Hf-doped wurtzite Al₀.₇₅Sc₀.₂₅N with Hf on 12.5% of cation sites and charge-compensating vacancies on 4.17% of cation sites, 0 GPa, Al₂₈Sc₁₂Hf₆N₄₈ quasirandom supercell, single configuration, one polar domain | DFT-HSE06 (remark: not checked against measurements) | piezoelectric coefficient e33: 3.12 C/m2 | piezoelectric coefficient e31: -0.63 C/m2 | piezoelectric coefficient e15: -0.15 C/m2 | effective thin-film piezoelectric coefficient e31,f: -2.69 C/m2
O-deficient orthorhombic Pca2_1 HfO₂ with uncompensated vacancies on 1.56% of the O sites, (111) film, biaxial misfit strain -2%, Hf₃₂O₆₃ computational cell, one domain, axis 1 longest, P defined relative to fluorite and pointing along axis 3 | DFT (LDA) (remark: not checked against measurements) | piezoelectric coefficient e33: -2.03 C/m2 | piezoelectric coefficient e31: -0.98 C/m2 | piezoelectric coefficient e32: -1.47 C/m2 | piezoelectric coefficient e15: -0.07 C/m2 | piezoelectric coefficient e24: 0.76 C/m2
erbium-doped Hf₀.₅Zr₀.₅O₂ in the polar Pca2_1 phase, Er on 12.5% of cation sites with compensating V_O on 3.12% of O sites, fully relaxed (zero stress), one Hf₁₄Zr₁₄Er₄O₆₂ SQS realization, single ferroelectric domain, Voigt axes 1 ∥ long lattice vector and 3 ∥ P counted from fluorite | r²SCAN+rVV10 (remark: not checked against measurements; functionals disagree widely) | piezoelectric coefficient e33: -0.71 C/m2
In-doped wurtzite AlN with In on 16.7% of cation sites, filling adjacent (0001) planes one after another, unstrained single-domain Al₄₀In₈N₄₈ supercell | DFT (LDA) (remark: not checked against measurements) | piezoelectric coefficient e33: 1.41 C/m2 | piezoelectric coefficient e31: -0.61 C/m2 | piezoelectric coefficient e15: -0.41 C/m2 | effective thin-film piezoelectric coefficient e31,f: -1.04 C/m2
cadmium-doped ZrO₂ in the polar Pca2_1 phase, Cd on 3.12% of cation sites with compensating V_O on 1.56% of O sites, fully relaxed (zero stress), one Zr₃₁CdO₆₃ SQS realization, single ferroelectric domain, Voigt axes 1 ∥ long lattice vector and 3 ∥ P counted from fluorite | DFT-PBEsol (remark: not checked against measurements) | piezoelectric coefficient e33: -1.36 C/m2 | piezoelectric coefficient e31: -1.32 C/m2 | piezoelectric coefficient e32: -1.73 C/m2 | piezoelectric coefficient e15: -0.19 C/m2 | piezoelectric coefficient e24: 0.72 C/m2
wurtzite-structure AlN with 4.17% of its cation sites occupied by Er, 0 GPa, Al₄₆Er₂N₄₈ quasirandom supercell, single configuration, one polar domain | DFT-PBEsol (remark: not checked against measurements) | piezoelectric coefficient e33: 1.65 C/m2 | piezoelectric coefficient e31: -0.65 C/m2 | piezoelectric coefficient e15: -0.36 C/m2 | effective thin-film piezoelectric coefficient e31,f: -1.22 C/m2
wurtzite AlN with Lu on 8.33% of the cation sites, (0001) film at -1% biaxial strain, one quasi-random Al44Lu4N48 cell, single domain | DFT-PBEsol (remark: not checked against measurements) | piezoelectric coefficient e33: 1.55 C/m2 | piezoelectric coefficient e31: -0.71 C/m2 | piezoelectric coefficient e15: -0.40 C/m2 | effective thin-film piezoelectric coefficient e31,f: -1.27 C/m2
strontium-doped HfO₂ in the polar Pca2_1 phase, Sr on 6.25% of cation sites with compensating V_O on 3.12% of O sites, fully relaxed (zero stress), one Hf₃₀Sr₂O₆₂ SQS realization, single ferroelectric domain, Voigt axes 1 ∥ long lattice vector and 3 ∥ P counted from fluorite | r²SCAN+rVV10 (remark: not checked against measurements) | piezoelectric coefficient e33: -1.40 C/m2 | piezoelectric coefficient e31: -1.34 C/m2 | piezoelectric coefficient e32: -1.65 C/m2 | piezoelectric coefficient e15: -0.28 C/m2 | piezoelectric coefficient e24: 0.47 C/m2
polar orthorhombic (Pca21) HfO2 with Ce on 6.25% of the cation sites, (001) film at -2% biaxial strain, one quasi-random Hf30Ce2O64 cell, single domain, axis 1 the long one and 3 along the polarization as counted from fluorite | DFT (LDA) (remark: not checked against measurements) | piezoelectric coefficient e33: -1.03 C/m2 | piezoelectric coefficient e31: -0.71 C/m2 | piezoelectric coefficient e32: -1.41 C/m2 | piezoelectric coefficient e15: 0.06 C/m2 | piezoelectric coefficient e24: 0.86 C/m2
wurtzite GaN alloyed with Ca and Nb at 4.17% and 2.08% of the cation sites, respectively, 0 GPa, Ga₄₅Ca₂NbN₄₈ quasirandom supercell, single configuration, one polar domain | r²SCAN+rVV10 (remark: not checked against measurements) | piezoelectric coefficient e33: 0.87 C/m2 | piezoelectric coefficient e31: -0.43 C/m2 | piezoelectric coefficient e15: -0.31 C/m2 | effective thin-film piezoelectric coefficient e31,f: -0.69 C/m2
Zr-doped wurtzite GaN with Zr on 18.8% of cation sites and charge-compensating vacancies on 6.25% of cation sites, 0 GPa, Ga₃₆Zr₉N₄₈ quasirandom supercell, single configuration, one polar domain | r²SCAN+rVV10 (remark: not checked against measurements) | piezoelectric coefficient e33: 0.64 C/m2 | piezoelectric coefficient e31: -0.21 C/m2 | piezoelectric coefficient e15: -0.38 C/m2 | effective thin-film piezoelectric coefficient e31,f: -0.43 C/m2
BeO in the B4 (wurtzite) structure, stress-free, single domain | DFT-PBEsol (remark: not checked against measurements) | piezoelectric coefficient e33: 0.37 C/m2 | piezoelectric coefficient e31: -0.22 C/m2 | piezoelectric coefficient e15: -0.08 C/m2 | effective thin-film piezoelectric coefficient e31,f: -0.29 C/m2